Calculated properties

amorphous indium zinc oxide with an atomic In:Zn ratio of 1:2, Zn atom (bonded to 4 O at 1.90 to 2.06 Å) (the lower in coupling of 2 such), defect-free, quenched sample 5 / LAK on r2SCAN geometries (remark: such values missed their lab check; a learned potential made the glass) / ⁶⁷Zn quadrupolar coupling constant C_Q 18.7 MHz
N on O's site near the interface of amorphous SiO2 on amorphous InGaZnO4, 3.0 Å into the amorphous InGaZnO4 from interface 1 / r2SCAN meta-GGA (remark: one site in one model; shallow levels aren't counted; includes a wider rearrangement of the stack) / stable charge state q at E$_{F}$ = E$_{V}$ (amorphous InGaZnO$_{4}$) 5 e / equilibrium defect charge in the n-type limit, E$_{F}$ = E$_{C}$ of amorphous InGaZnO$_{4}$ -1 e
amorphous Ga2O3, Ga atom (with a share of the trapped electrons; neighbours O at 1.92, 2.01, 2.01 and 2.11 Å; nearest metal Ga at 2.46 Å; 3.34 Å from the defect) at interstitial H (charge -1; as a hydroxyl; nearest metals Ga at 2.5 Å, Ga at 2.6 Å, Ga at 3.1 Å, Ga at 3.1 Å and Ga at 3.2 Å) / r2SCAN meta-GGA (remark: a learned potential made the glass; metals trap two of the electrons; includes a lasting rearrangement of the glass) / Δn$_{s}$ in the atomic sphere relative to the same atom without the defect 0.12
clean InN (10$\bar{1}$0) facet, neutral S atom on N's site, 1.61 nm² cell / RPBE//r2SCAN+rVV10 (remark: r2SCAN+rVV10 missed its lab check; may include the trapping of the dopant's carrier) / segregation energy, 6th atomic layer → first (top) atomic layer (negative = favourable) -1.52 eV / segregation energy from the 6th to the 2nd atomic layer, negative if favorable 0.11 eV / segregation energy from the 6th to the 3rd atomic layer, negative if favorable -0.49 eV / ΔE(6→4), negative when favorable 0.02 eV
amorphous oxide with a metal composition of In:Ga:Zn = 1:2:1, O atom (neighbours Ga at 1.91 Å (which has 4 O), Ga at 1.92 Å (4 O), In at 2.28 Å (5 O), In at 2.38 Å (6 O)), defect-free, quenched sample 5 / LAK ΔSCF on r2SCAN geometries (remark: not checked against measurements; a learned potential made the glass) / oxygen 1s core-level binding energy minus its mean value in the film without defects 0.66 eV
amorphous gallium zinc oxide with an atomic Ga:Zn ratio of 2:1, O atom (bonded to 2 Ga and 1 Zn at 1.80 to 2.10 Å) (the lower in coupling of 2 such), defect-free, quenched sample 7 / LAK on r2SCAN geometries (remark: such values missed their lab check; a learned potential made the glass; the sign means little, as η is near 1) / ¹⁷O quadrupole coupling constant (C_Q) -4.53 MHz
hydroxylated m-ZrO$_{2}$(001) surface at a bridging OH coverage of 7.5 nm⁻², band of the antisymmetric Zr-O stretch of O bonded to Hf and two Zr (mixed with the skeletal bend at Hf bonded to three Cl and three O; one mode per cell) at the reacting site after the step O-H* + HfCl4 → O-HfCl3* + HCl, 1.1 nm² cell / rev-vdW-DF2 (remark: the product may have lower forms) / average bond length for the stretching mode 2.056 angstrom
hydroxylated wurtzite ZnO(0001), with 5.6 bridging OH per nm², surface O atom (bonded to H and Zn, and to Ga of the adsorbate; donating an H bond to O; 0.6 Å above the adsorbate-free surface's top heavy atom; one of 2 alike) beside reacted GaEt3 (split into C4H10Ga (on O) and C2H5 (on Zn)), coverage 0.92 per nm² / r2SCAN ΔSCF on r2SCAN+rVV10 geometries (remark: its lab check passed, but had no case like this; the slab has an unscreened polarization field; the slab's own field lowers the top's lines by roughly 0.2 eV against the substrate's; other products may be lower) / binding energy E$_{b}$ of the oxygen 1s level with respect to the vacuum level of the surface without adsorbates (calibrated to one measured line) 534.52 eV / O 1s BE shift from the substrate signal 1.25 eV / O 1s XPS shift due to initial-state effects, measured from the substrate's own peak 0.10 eV
reduced-density amorphous InGaZnO$_{4}$ (ρ = 5.24 g cm⁻³), Ga atom (bonded to 4 O; 3.85 Å from the defect) at interstitial H (charge +1; as a hydroxyl; nearest metals Ga at 2.4 Å, In at 2.6 Å, Zn at 2.7 Å, Ga at 2.9 Å and Zn at 3.4 Å) / r2SCAN meta-GGA (remark: not checked against measurements; a learned potential made the glass; without the cell's charged background, about 0.2 eV higher per unit of positive charge; with the core hole its sign may differ) / initial-state Ga 1s core-level shift (CLS) from the mean Ga binding energy in the defect-free film 0.05 eV / initial-state gallium 1s core-electron binding energy minus that of the same atom without the defect 0.01 eV
wurtzite AlN in P6$_{3}$mc, N vacancy paired with Li substituting for Al (VN–LiAl), charge 0, spin 1/2, about Cs symmetry, nucleus: Al with 3 N at 1.84 to 1.85 Å, with the most spin, mean of 2 alike / r2SCAN on HSE06 geometries / ²⁷Al quadrupolar coupling constant 20.1 MHz / Voronoi spin population of the atom 0.234 electrons
O adsorbed on Si/Ti-terminated Ti$_{5}$Si$_{3}$(0001), 2.1 O atoms/nm², most stable site / r2SCAN+rVV10 on rescaled rev-vdW-DF2 geometries (remark: the same calculation in rev-vdW-DF2 missed its lab check on pure metals; the slab may have a lower magnetic state) / E$_{ads}$(O) vs. H$_{2}$O(g) − H$_{2}$(g) (exothermic if < 0) -3.29 eV
bare Co(0001) slab, surface Co atom (bonded to 9 Co, and to S of the adsorbate; 0.1 Å above the adsorbate-free surface's top heavy atom; one of 2 alike) beside intact adsorbed BuSH, coverage 1.19 per nm² / r2SCAN ΔSCF on r2SCAN+rVV10 geometries (remark: its lab check passed, but had no case like this; its calibration, in a metal, may not carry over; at best metastable, as a reacted form is lower; about the mean of a spin-split line) / Co 2p3/2 core-level binding energy relative to E$_{F}$ (calibrated against one experimental peak) 778.32 eV
WO$_{2}$ on Si-terminated tetragonal WSi$_{2}$(112) with 12.9 preadsorbed O atoms per nm², 1.24 nm² cell / rev-vdW-DF2 (remark: this method missed its lab check on clean surfaces; the surface itself rearranges; the layer rearranges into a higher form than its reference, and a lower one may exist; may include a further rebuilding of the surface) / adsorption energy E$_{ads}$ (negative = bound) -4.29 eV
hydroxylated m-HfO$_{2}$($\bar{1}$11) with 2.3 terminal and 2.3 bridging OH groups per nm², reaction O-H* + CoCp(CO)2 → O-Co(CO)2* + CpH (first ligand exchange), 1.31 nm² cell / RPBE//r2SCAN+rVV10 (remark: r2SCAN+rVV10 missed its lab check on barriers; a spin crossing wasn't calculated; the barrier may be largely the molecule's release from another site) / overall activation energy, largest rise from any state to a later one, with desorption included 2.47 eV
Ni$_{3}$Si in Pm$\bar{3}$m, vanadium substituting for Si / PBEsol on r2SCAN geometries (remark: not checked against measurements) / heat of solution of vanadium (references: bulk V and bulk Si) 1.12 eV
α-Al$_{2}$O$_{3}$, H interstitial paired with La substituting for Al (H$_\text{i}$–La$_\text{Al}$), charge 0, spin 1/2, about C1 symmetry, nucleus: O with 3 Al at 1.82 to 1.94 Å, 1 H at 1.97 Å and 1 La at 2.15 Å, 1.97 Å from the atom with the most spin / HSE06 hybrid DFT (remark: this charge is never the stable one) / ¹⁷O isotropic hyperfine coupling constant -50.8 MHz / anisotropic part b of the ¹⁷O hyperfine interaction (A∥ = a$_{iso}$ + 2b) -8.59 MHz / ¹⁷O quadrupolar coupling constant C$_{Q}$ 3.76 MHz / electric field gradient asymmetry parameter 0.58 / Voronoi spin population of the atom 0.049 electrons / s contribution to the site's PAW-sphere spin magnetisation 0.006 electrons
RuAl in Pm$\bar{3}$m, vacancy-mediated vanadium diffusion, on Al's site, paired with a vacancy of Al / r2SCAN meta-GGA (remark: not checked against measurements; a lower, disordered structure isn't counted; a lower path may be missing; activation energies built on it missed their lab check) / migration energy for three-dimensional diffusion 3.72 eV / highest saddle-point energy for solute jumps, relative to the most stable solute–vacancy pair 3.72 eV
amorphous In-Zn oxide (In:Zn = 1:5), Zn atom (bonded to 4 O; 3.68 Å from the defect) at interstitial H (charge -1; as a hydroxyl; nearest metals Zn at 2.3 Å, Zn at 2.3 Å, Zn at 2.5 Å, Zn at 2.5 Å and In at 2.6 Å) / r2SCAN meta-GGA (remark: such values missed their lab check; a learned potential made the glass; it may ionize in a larger cell; metals trap two of the electrons, and in HSE06 such forms are almost never as stable as charge +1) / ⁶⁷Zn quadrupolar coupling constant C_Q 18.6 MHz / quadrupolar asymmetry parameter η$_{Q}$ 0.46
HfN in Fm$\bar{3}$m, vacancy-mediated Sb diffusion, on Hf's site, paired with a vacancy of Hf / RPBE on r2SCAN geometries (remark: not checked against measurements; activation energies built on it missed their lab check) / migration energy for three-dimensional diffusion 4.10 eV / highest saddle-point energy for solute jumps, relative to the most stable solute–vacancy pair 4.16 eV
hexagonal wurtzite CdSe (P6₃mc) containing 2.4×10²⁰ Cl per cm³ on Se sites, 1.39% of them, periodic array of neutral dopants, at the undoped r2SCAN+rVV10 lattice, no spin-orbit coupling / TASK on r2SCAN geometries (remark: not checked against measurements) / shift of the lowest VBM sublevel (doped − undoped) -0.264 eV / SW of the lowest VBM sublevel 8 % / change in energy with doping of the next-to-lowest level arising from valence band edge splitting -0.002 eV / spectral weight in the next-to-lowest level arising from valence band edge splitting 90 %
Br-doped In$_{2}$O$_{3}$ (Ia-3, 4.17% of O sites substituted, 1.9×10²¹ cm⁻³), periodic array of neutral dopants, at the undoped r2SCAN lattice, no spin-orbit coupling / HSE06 on r2SCAN geometries (remark: not checked against measurements) / ratio of doped to pristine band group velocity at the Fermi level, with supercell folding corrected for 1.02 / Bloch character of the unfolded band at the Fermi energy 94 % / bromine admixture in the band at the Fermi energy 2.3 % / projected weight of the undoped band on the atom to be replaced, at the Fermi surface 2.0 %
polar orthorhombic (Pca21) Hf0.5Zr0.5O2 with Al on 6.25% of the cation sites and Ta on 6.25% of the cation sites, (001) film at 0% biaxial strain, one quasi-random Hf14Zr14Al2Ta2O64 cell / r2SCAN+rVV10 / ρ 8.186 g/cm³ / effective polar-mode frequency 306 cm-1
gas-phase abstraction Sc(Me-amd)3 + OH → Sc(CH3NC(CH2)NCH3)(Me-amd)2 + H2O, Me-amd: N,N'-dimethylacetamidinate / transition-state theory with Eckart tunneling on PW6B95-D3(BJ)//ωB97X-D3(BJ) (remark: not checked against measurements; overstated, as the saddle lies below the reactants) / log10 k at 100 °C (high-pressure limit, k in cm³ molecule⁻¹ s⁻¹) -11.7 / log10 k at 200 °C (high-pressure limit, k in cm³ molecule⁻¹ s⁻¹) -12.2 / log10 k at 300 °C (high-pressure limit, k in cm³ molecule⁻¹ s⁻¹) -12.4 / log10 k at 400 °C (high-pressure limit, k in cm³ molecule⁻¹ s⁻¹) -12.6
bare, distorted (100) surface of cubic TaN, surface Ta atom (bonded to 5 N, and to C of the adsorbate; 0.6 Å below the adsorbate-free surface's top heavy atom; one of 2 alike) beside intact adsorbed thiophene, coverage 0.65 per nm² / RPBE ΔSCF on r2SCAN+rVV10 geometries (remark: its lab check passed, but had no case like this; the thin slab distorts; the surface is metastable, as it has a lower form; the slab is probably too thin, so it may be 0.4 eV off; its calibration, in a metal, may not carry over) / Ta 4f7/2 core-level binding energy relative to E$_{F}$ (calibrated against one experimental peak) 23.71 eV
near-interface N vacancy in Si$_{2}$N$_{2}$O/Si(001), 0.2 Å into the Si from interface 1, at a site bonded to 3 Si, Fermi level at the VBM of Si, against N2 molecules / HISS (remark: one site in one model; not checked against measurements) / E$_{f}$ (q = 0) 4.17 eV / E$_{f}$ (q = -1) 5.24 eV
gaseous SiMe2I2, name: diiododimethylsilane / G0W0@ωB97X-D3(BJ)//ωB97X-D3(BJ) (remark: not checked against measurements) / BE of occupied level 11 (levels counted from the highest, degeneracies grouped) 20.9 eV / BE of occupied level 12 (levels counted from the highest, degeneracies grouped) 21.5 eV / BE of occupied level 13 (levels counted from the highest, degeneracies grouped) 22.8 eV / BE of occupied level 14 (levels counted from the highest, degeneracies grouped) 23.4 eV
gaseous SiMe(NHMe), name: methyl(methylamido)silicon / binary-encounter-Bethe (BEB) theory on G0W0 levels//ωB97X-D3(BJ) (remark: not checked against measurements) / 10 eV total electron ionisation (EI) cross-section 0.467 Å² / 12 eV total electron ionisation (EI) cross-section 1.25 Å² / 15 eV total electron ionisation (EI) cross-section 2.67 Å² / 20 eV total electron ionisation (EI) cross-section 5.59 Å² / 30 eV total electron ionisation (EI) cross-section 9.51 Å² / 50 eV total electron ionisation (EI) cross-section 12.4 Å²
amorphous oxide with a metal composition of In:Ga:Zn = 2:1:3, H atom (of a hydroxyl; nearest O at 0.997 and 1.74 Å; its O has Zn at 2.01 Å (which has 4 O), Zn at 2.05 Å (4 O), In at 2.42 Å (5 O)) at an O vacancy holding two H (charge +2; as one H on metal and a hydroxyl; the missing O was bonded to 2 In and 2 Zn; nearest metals In at 2.1 Å, In at 2.2 Å, Zn at 2.6 Å, Zn at 3.1 Å and Zn at 3.2 Å) / HSE06 on r2SCAN geometries (remark: such values missed their lab check, which had only other elements; a learned potential made the glass) / NQCC C_Q for ²H 0.202 MHz / quadrupolar asymmetry parameter η$_{Q}$ 0.02
CO adsorbed on fluorinated MgO(111) with 13.1 bridging F per nm², coverage 1.09 per nm², intact / HSE06-D3//r2SCAN+rVV10 (remark: not checked against measurements) / adsorption energy (negative if bound) -0.15 eV
second transition state in the aqueous cleavage of the Si-Si bond of Si(OH)3-Si(OH)3 (a cluster model of silicon) by F⁻, 3 further explicit waters, etchant at 1 mol/L, associative path; at this point: Si-Si breaks / B3LYP-D4/C-PCM / r(Si–Si_leaving) 3.043 angstrom / imaginary frequency (absolute value) 118 cm-1
diamond cubic Si in Fd-3m, Te on Si's site next to Te on Si's site, net spin 1 μB at charge +1 and 0 μB at charge 0 / HSE06 hybrid DFT (remark: depends on the cell's size; such values missed their lab check) / reorganisation energy λ for q = +1, starting at the q = 0 equilibrium geometry 0.02 eV / HR factor, q = +1, starting at the q = 0 geometry 1.1 / ħω_eff, charge state q = +1, along the +1/0 configuration coordinate 13 meV / reorganisation energy λ for q = 0, starting at the q = +1 equilibrium geometry 0.01 eV / HR factor, q = 0, starting at the q = +1 geometry 1.1 / ħω_eff, charge state q = 0, along the +1/0 configuration coordinate 13 meV
the reaction 3 Al(CH3CH(CH2)CH3)3(g) + Ni(CO)4(g) → NiAl3(s) + 9 CH3C(CH2)CH3(g) + 4 CO(g) + 9/2 H2(g) / ωB97M(2) with measured sublimation enthalpies and rev-vdW-DF2's formation energy of the solid (remark: the same calculation in ωB97M-V missed its lab check) / ΔH$_{rxn}$(298 K) 8.52 eV